DFT results

Crystal  Space group  Case  Theory  Remark  Result
gas-phase reaction Al(CH2SiMe3)Cl2 → AlCl2 + CH2SiMe3  -  -  a collision-limit estimate on PBE0-D3(BJ)  not checked against measurements  log10 of the upper limit to the high-pressure-limit rate constant (s⁻¹) at 200 °C -18.2; log10 of the upper limit to the high-pressure-limit rate constant (s⁻¹) at 300 °C -11.5; log10 of the upper limit to the high-pressure-limit rate constant (s⁻¹) at 400 °C -6.8
MoO₂Br₂ on the (110) surface of molybdenum  -  -  detailed balance with unit sticking on optB88-vdW//rev-vdW-DF2  the same calculation in rev-vdW-DF2 missed its lab check on binding energies  log10(k_des/s⁻¹) at 200 °C -38.3; log10(k_des/s⁻¹) at 300 °C -28.5; log10(k_des/s⁻¹) at 400 °C -21.6
Si-terminated fluorite CoSi2(100) with one adsorbed N atom per cell  -  113 Å² surface cell  r²SCAN  the bare face reconstructs in this cell  d_Si-N (mean, added atom–substrate bonds) 1.80 Å
amorphous SiO₂ with 4.1 OH groups per square nanometer  -  reaction O-H* + SiPh(OMe)3 → O-SiPh(OMe)2* + MeOH (first ligand exchange), 1.45 nm² cell  transition-state theory on r²SCAN+rVV10  this method missed its lab check on barriers; one patch of a glass that a learned potential made  common logarithm of the rate constant in s⁻¹ for the adsorbed reactant to cross the barrier at 100 °C -4.1; common logarithm of the rate constant in s⁻¹ for the adsorbed reactant to cross the barrier at 200 °C -0.6; common logarithm of the rate constant in s⁻¹ for the adsorbed reactant to cross the barrier at 300 °C 1.7; common logarithm of the rate constant in s⁻¹ for the adsorbed reactant to cross the barrier at 400 °C 3.3
dissociation of adsorbed C₂H₆ into 2 adsorbed CH₃ on Ru(101̄5)  -  -  RPBE//rev-vdW-DF2  the reactant is unbound in this method, so this means little  reaction barrier measured from the adsorbed reactant 1.69 eV
low-density non-crystalline InGaZnO₄ (mass density 4.75 g/cm³)  -  O atom (bonded to 1 In, 1 Ga and 1 Zn at 1.88 to 2.06 Å), defect-free, quenched sample 5  r²SCAN  such values missed their lab check; a learned potential made the glass  ¹⁷O C_Q 4.83 MHz; electric-field-gradient (EFG) asymmetry η 0.63
H-covered Si(110)  -  reaction GeCl2(g) + H* → GeHCl2* (insertion in a surface bond) at a surface Si atom, 1.25 nm² cell  ωB97M-V//r²SCAN+rVV10  not checked against measurements  E_ads of the unreacted molecule (negative = bound) -0.46 eV; reaction energy from separated reactants to product -0.82 eV
the reaction star-C4* → CCC* + C* on Rh(111)  -  star-C4: three bare carbon atoms around a fourth  harmonic transition-state theory on rev-vdW-DF2  this method missed its lab check on barriers  log10 of the rate constant of the forward reaction in s⁻¹ at 200 °C 6.8; log10 of the rate constant of the forward reaction in s⁻¹ at 300 °C 8.0; log10 of the rate constant of the forward reaction in s⁻¹ at 400 °C 8.8; log10 of the reverse rate coefficient in s⁻¹ per surface site at 300 °C, for unit coverages of the reacting species 1.4
the reaction SiBr2Cl* → SiBrCl* + Br* on Si-terminated tetragonal MoSi2(112)  -  -  rev-vdW-DF2  not checked against measurements  reaction energy relative to isolated adsorbed species, without coadsorbate interactions -0.39 eV
Cu  Fm3̄m  Mn impurity on the (111) surface, unreconstructed, with the B step (close-packed, with a triangular microfacet), on the vicinal (332) surface with terraces 11.7 Å wide, one Mn per 7.6 Å of step, with Mn in place of a top-layer Cu atom in the terrace's middle  GGA-PBEsol  -  Mn magnetic moment 3.8 μB
the gas-phase dissociative ionization e⁻ + FeOF2 → FeF2 + O⁺ + 2 e⁻  -  -  ωB97M-V//ωB97X-D3(BJ)  not checked against measurements; the double hybrid and the other functionals disagree  thermochemical threshold at 0 K 15.64 eV
Mo(CO)₃ on β-Mo₂N(001) with both Mo and N atoms in the terminating layer  -  -  rev-vdW-DF2  some starts fell apart, so it may be short-lived  maximum Mo–C bond distance in the adsorbate 2.07 Å
hydroxylated monoclinic HfO₂ (1̄11) facet with 2.3 terminal OH and 2.3 μ-OH groups per nm²  -  C atom (bonded to 3 H and C) of intact adsorbed BuNH2, coverage 0.76 per nm²  r²SCAN on r²SCAN+rVV10 geometries  -  Bader atomic charge q(C) in the electronic ground state 0.04 e; Bader atomic charge q(C) in the core-hole final state, hole charge counted -1.10 e; ΔN_Bader of the adsorbate (core-hole state minus ground state, overestimates charge transfer) 0.07
the aqueous cleavage of the Si-C bond of Si(OH)3-C≡CH (a cluster model of a low-k film, as made or after a plasma) by HF2⁻  -  3 further explicit waters, etchant at 1 mol/L, associative path  LC-ωPBE-D3(BJ)/SMD//B3LYP-D4  this method missed its lab check; the change with temperature is unreliable; B3LYP-D4 and ωB97M-V disagree, so the saddle may be misplaced  log10 of the reaction rate per bond in 1/s from the Eyring equation at 80 °C with 1 M etchant 0.9
wurtzite Al0.67Sc0.33N with Hf on 6.25% of the cation sites and compensating vacancies on 2.08% of the cation sites  -  stress-free, one quasi-random Al28Sc16Hf3N48 cell, uniform polarization reversal through the layered hexagonal structure  r²SCAN+rVV10  this method missed its lab check; real films switch at far lower fields  E_c,int from the path's maximum slope, forward direction 10.5 MV/cm; E_c (intrinsic, max. path slope, backward) 7.4 MV/cm
upward diffusion of subsurface oxygen at the Ni/Si-terminated (111) facet of NiSi  -  axes b < a < c, the most weakly bound atom of an adsorbed layer of 5.2 O atoms/nm² (4 per cell), with the others left on the surface, from its most stable site up to 2.15 Å deep to that on the surface  BEEF-vdW + harmonic transition-state theory on rescaled rev-vdW-DF2 geometries and vibrations  not checked against measurements; the layer reconstructs the surface, and other reconstructions may be lower; rough, as the saddle is mainly a motion of other atoms; the saddle leads to a state with a displaced host atom  rate constant at 200 °C expressed as log₁₀(k/s⁻¹) 8.7; rate constant at 300 °C expressed as log₁₀(k/s⁻¹) 9.5; rate constant at 400 °C expressed as log₁₀(k/s⁻¹) 10.1
oxygen vacancy (V_O) in amorphous indium gallium zinc oxide with In:Ga:Zn = 5:1:3  -  Fermi level at the conduction band minimum, against ½O2  DD-PBE0  a learned potential made the glass; not checked against measurements  std. dev. of formation energy over sites, q = +2 0.56 eV
aqueous [Cr(NH2OH)(H2O)5]³⁺  -  octahedral, quartet, ligand bound by 1 O on N, protonated at amine N; ligand, in any protonation state: hydroxylamine  B3LYP-D4/C-PCM with no outer waters  -  bond length r(O-H) at the H bearing the most positive charge 0.975 Å; ZPE 449.8 kJ mol⁻¹; CN of Cr 6
reaction WH(Cp)* → W(Cp)* + H* on W(110)  -  -  harmonic transition-state theory on rev-vdW-DF2  this method missed its lab check on barriers  log10 of the rate constant of the forward reaction in s⁻¹ at 200 °C 8.1; log10 of the rate constant of the forward reaction in s⁻¹ at 300 °C 9.0; log10 of the rate constant of the forward reaction in s⁻¹ at 400 °C 9.7; log10 of the reverse rate coefficient in s⁻¹ per surface site at 300 °C, for unit coverages of the reacting species 10.6
gas-phase reaction SeEtCl → SeCl + Et  -  -  a collision-limit estimate on ωB97M-V//PBE0-D3(BJ)  not checked against measurements  log10 of the upper limit to the high-pressure-limit rate constant (s⁻¹) at 200 °C -9.4; log10 of the upper limit to the high-pressure-limit rate constant (s⁻¹) at 300 °C -4.6; log10 of the upper limit to the high-pressure-limit rate constant (s⁻¹) at 400 °C -1.1
thermal ALD of TiSi2 on Si-terminated C54-TiSi2(111) from Ti(N(CH3)2)4, then SiCl4, then H2  -  doses: 10 Pa for 2 s then 100 Pa for 10 s then 100 Pa for 10 s, with 5 s purges  a mean-field microkinetic model on RPBE//rev-vdW-DF2 (worse than guessing on published processes)  this model missed its lab check; growth from the precursor alone may be false; the model has no sink for the precursor's carbon, so any that stays limits growth; saturation is unsure, as dense layers rebuild the surface; no growth of TiSi2; that may be false, as this functional puts deposition too far uphill  net growth per cycle (GPC) of Si at 400 °C 0.00 atoms/nm²; net growth per cycle (GPC) of Ti at 400 °C 0.00 atoms/nm²
GaCl₃ adsorbed at the bare (110) facet of NiAl  -  coverage 1.08 per nm², intact  rev-vdW-DF2  at best metastable, as a reacted form is lower in r2SCAN+rVV10  shortest Ga(adsorbate)-Ni(surface) bond length 2.30 Å
silicon-doped HfO₂ in the polar Pca2_1 phase, Si on 6.25% of cation sites  -  (001) film at -2% biaxial strain, one quasi-random Hf30Si2O64 cell, uniform polarization reversal with the polar and spacer layers swapping roles  DFT-LDA  not checked against measurements  polarization switching barrier 53.3 meV per formula unit; energy of the switched state relative to the initial state, with the dopant sites unchanged 0.0 meV per formula unit; P_sp (half the switching charge along c) 53.8 μC/cm2
β-Ga₂O₃  C2/m  nickel on the gallium site (Ni_Ga), charge -1, spin 1, on the Ga site with 6 O at a mean 2.00 Å, about Cs symmetry, nucleus: Ga with 6 O at 1.90 to 2.12 Å, 3.02 Å from the atom with the most spin, mean of 2 alike  HSE  the isotropic part lacks core polarization  ⁶⁹Ga principal hyperfine coupling constant (smallest in magnitude) -5.28 MHz; gallium-69 hyperfine parameter along the principal axis of second-strongest coupling -6.55 MHz; largest-magnitude principal value of the ⁶⁹Ga hyperfine tensor -7.08 MHz
hydroxylated monoclinic ZrO2(-111), with 4.5 bridging OH per nm²  -  surface Zr atom (bonded to 6 O, and to O of the adsorbate; 1.6 Å below the adsorbate-free surface's top heavy atom) beside reacted BuPO3H2 (split into C4H10O3P (on Zr) and H (on O)), coverage 0.75 per nm²  r²SCAN ΔSCF on r²SCAN+rVV10 geometries  its lab check passed, but had no case like this; its calibration, in a metal, may not carry over; other products may be lower; less sure for a transition metal in a compound  Zr 3d5/2 core-level binding energy (CLBE, from the surface's pre-adsorption vacuum level, aligned to one measured peak) 185.87 eV
antipolar orthorhombic (Pbca) Hf0.5Zr0.5O2 with Ga on 12.5% of the cation sites and compensating vacancies on 3.12% of the O sites  -  stress-free, one quasi-random Hf14Zr14Ga4O62 cell  r²SCAN+rVV10  -  ECN of Ga 5.5; average bond length of Ga 2.005 Å; ECN of Hf 6.5; average bond length of Hf 2.116 Å; ECN of Zr 6.7; average bond length of Zr 2.144 Å
clean Ir(111)  -  C atom (bonded to 3 H and O) of intact adsorbed MeOH, coverage 0.98 per nm²  r²SCAN on r²SCAN+rVV10 geometries  -  Bader atomic charge q(C) in the electronic ground state 0.41 e; Bader atomic charge q(C) in the core-hole final state, hole charge counted -0.65 e; ΔN_Bader of the adsorbate (core-hole state minus ground state, overestimates charge transfer) 0.38
MeOH adsorbed on a free monolayer of WSe2  -  coverage 0.66 per nm², intact  r²SCAN+rVV10  not checked against measurements  ΔE_ads (negative means binding) -0.23 eV
amorphous oxide with a metal composition of In:Ga:Zn = 3:1:2  -  H atom (neighbours Ga at 1.58 Å (which has 3 O), In at 2.24 Å (5 O); nearest O at 2.64 and 2.64 Å) at interstitial H (charge -1; as H on metal; nearest metals Ga at 1.6 Å, In at 2.2 Å, Zn at 3.2 Å, Zn at 3.3 Å and Zn at 3.3 Å)  LAK on r²SCAN geometries  such values missed their lab check, which had only other elements; a learned potential made the glass; usually not the lowest form at this charge  ²H NMR quadrupolar coupling parameter C_Q 0.082 MHz; electric-field-gradient (EFG) asymmetry η 0.11
gas-phase EI fragmentation OsOF₄ + e⁻ → [OsOF₃]⁺ + F + 2e⁻  -  -  r²SCAN-D4//ωB97X-D3(BJ)  not checked against measurements  thermochemical threshold at 0 K 14.16 eV
amorphous oxide with a metal composition of In:Ga:Zn = 2:2:1  -  In atom (bonded to 6 O at 2.14 to 2.37 Å), defect-free, quenched sample 7  r²SCAN with semicore states  such values missed their lab check, which had only other elements; a learned potential made the glass  nuclear quadrupole interaction constant C_Q(¹¹⁵In) -149 MHz
cubic BAs  -  interstitial silicon (Siᵢ), charge +2, no free-carrier scattering  r²SCAN + T-matrix and Boltzmann transport  this method missed its lab check on dopants that give free carriers  defect concentration for a 10% reduction in lattice thermal conductivity at 300 K 2.9e+17 cm⁻³; defect concentration for a 50% reduction in lattice thermal conductivity at 300 K 3.1e+18 cm⁻³